We ran r2SCAN on CaMgPd₂Si₂ in P3̄m1, #164 and found that its density of states within about 0.4 eV of the Fermi energy is 0.385 states/eV per atom.

We ran r2SCAN on Sc₂RuCo in P4/mmm, #123 and found that its density of states within about 0.4 eV of the Fermi energy is 0.568 states/eV per atom.

When the Sn_In defect (next to 3 Cu, 3 In and 8 Ni) in Ni₅Cu₃In₄ in P3m1, #156 (1 in 12) is calculated with r2SCAN+SOC, the density of states within about 0.4 eV of the Fermi energy is 0.536 states/eV per atom.

When the Zn_Cu defect (next to 6 Cu and 6 Ti) in TiCuAl₂ in R3̄m, #166 (1 in 8) is calculated with HSE06 (remark: doubtful: the average over energy may be far from the value at the Fermi level itself, and can even change the other way), the density of states within about 0.4 eV of the Fermi energy is 0.570 states/eV per atom.

We ran SG4 on the Zn_Pt defect in SrPtGa₃ in I4mm, #107 (1 in 5) and found that its density of states within about 0.4 eV of the Fermi energy is 0.412 states/eV per atom.

We ran PBEsol on the Cu_Ir defect in TiIrCoAl in F4̄3m, #216 (1 in 8) and found that its density of states within about 0.4 eV of the Fermi energy is 0.505 states/eV per atom, its total magnetization of the cell is 5.986 μB and its highest spin magnetic moment among all atomic sites is 0.913 μB.

When the In_Sn defect in La₄SnSe₃ in I4/mmm, #139 (1 in 4) is calculated with r2SCAN, the density of states within about 0.4 eV of the Fermi energy is 0.456 states/eV per atom.

When TaNbIn in I4mm is calculated with r2SCAN+SOC, the density of states within about 0.4 eV of the Fermi energy is 0.746 states/eV per atom.

When RuNiSi in Pnma is calculated with r2SCAN-L, the density of states within about 0.4 eV of the Fermi energy is 0.824 states/eV per atom.

When the Vac_La⁰ defect (5-fold site) in La₈As₃P₃N in R3̄m, #166 (30-atom cell) is calculated with OFR2, the density of states within about 0.4 eV of the Fermi energy is 0.433 states/eV per atom.

We ran TASK on W₂Si₃Ge in Amm2, #38 and found that its density of states within about 0.4 eV of the Fermi energy is 0.290 states/eV per atom.

We ran r2SCAN on a neutral Nb-on-Ti antisite (site 1 of 3) in NbTi3O8 in Pmm2 (24-atom cell) and found that its density of states within about 0.4 eV of the Fermi energy is 0.528 states/eV per atom.

We ran PBEsol on the Sr_Ba defect in Ba₂TiRuO₆ in I4/mmm, #139 (1 in 6) and found that its density of states within about 0.4 eV of the Fermi energy is 0.306 states/eV per atom, its spin polarization around the Fermi energy is -38.18 %, its total magnetization of the cell is 5.977 μB and its highest spin magnetic moment among all atomic sites is 1.135 μB.

When TaNb₄Cu₄Si₄ in I4/m, #87 is calculated with HSE06, the density of states within about 0.4 eV of the Fermi energy is 0.238 states/eV per atom.

We ran MS-PBEl on the Nᵢ⁰ defect in Cr₈Rh in I4/mmm, #139 (27-atom cell) and found that its density of states within about 0.4 eV of the Fermi energy is 0.939 states/eV per atom.

When NbRhCu₄ in F4̄3m, #216 is calculated with PBEsol, the density of states within about 0.4 eV of the Fermi energy is 0.412 states/eV per atom.

We ran rMS-RPBEl on Ti₅B₃Si₂ in C2/m, #12 and found that its density of states within about 0.4 eV of the Fermi energy is 0.484 states/eV per atom.

When the Vac_C⁰ defect in 312 MAX phase Hf₃C₂Sn (36-atom cell) is calculated with HSE06, the density of states within about 0.4 eV of the Fermi energy is 0.277 states/eV per atom.

We ran LDA on Si₁₁C in P3m1, #156 and found that its density of states within about 0.4 eV of the Fermi energy is 0.079 states/eV per atom.

We ran r2SCAN+SOC on the Nb_Ag⁰ defect in Nb₃Mo₃AgAl in R3, #146 (32-atom cell) and found that its density of states within about 0.4 eV of the Fermi energy is 0.948 states/eV per atom.

When the Vac_Ga⁰ defect in BaMgZn₂Ga₂ in P3̄m1, #164 (24-atom cell) is calculated with mBEEF, the density of states within about 0.4 eV of the Fermi energy is 0.433 states/eV per atom.

We ran r2SCAN on Pt substituting for Au (site 2 of 3) in YPd4Au3 in Pmma (1 in 12) and found that its density of states within about 0.4 eV of the Fermi energy is 0.342 states/eV per atom.

We ran LDA on RuRh₇ in Fm3̄m, #225 and found that its density of states within about 0.4 eV of the Fermi energy is 1.315 states/eV per atom.

When CaLa₂SbN in P4/mmm, #123 is calculated with PBEsol, the density of states within about 0.4 eV of the Fermi energy is 0.668 states/eV per atom.

We ran HISS on WMo₄Al in P1̄, #2 and found that its density of states within about 0.4 eV of the Fermi energy is 0.382 states/eV per atom.

When RhNi₃Cu₃ in Cm, #8 is calculated with PBEsol, the density of states within about 0.4 eV of the Fermi energy is 1.048 states/eV per atom, the spin polarization around the Fermi energy is -40.91 % and the highest spin magnetic moment among all atomic sites is 0.772 μB.

When NiAuZn6 in P4/mmm is calculated with HISS, the density of states within about 0.4 eV of the Fermi energy is 0.217 states/eV per atom.

We ran r2SCAN on Co₄LiZnGe₂ in P4/mmm, #123 and found that its density of states within about 0.4 eV of the Fermi energy is 0.423 states/eV per atom and its E_mix (ref. Co₂ZnGe and Co₂LiGe, both P4/mmm) is -50.52 meV per atom.

When Cl substituting for Se (site 1 of 2) in Pd3CuSe6 in R3 (1 in 24) is calculated with HSE03, the density of states within about 0.4 eV of the Fermi energy is 0.359 states/eV per atom.

We ran r2SCAN on Ti-site vanadium in ZrTiFe₂ in P4/mmm, #123 (1 in 8) and found that its density of states within about 0.4 eV of the Fermi energy is 0.671 states/eV per atom.

When the Cu_Pt defect (site 2 of 4) in CaY₃Pt₈ in P3m1, #156 (1 in 24) is calculated with PBEsol, the density of states within about 0.4 eV of the Fermi energy is 0.599 states/eV per atom.

We ran HSE06 on Mn₃Rh₂Se₈ in C2/m, #12 (remark: not the ground state) and found that its density of states within about 0.4 eV of the Fermi energy is 0.135 states/eV per atom, its spin polarization around the Fermi energy is 88.30 % and its highest spin magnetic moment among all atomic sites is 4.619 μB.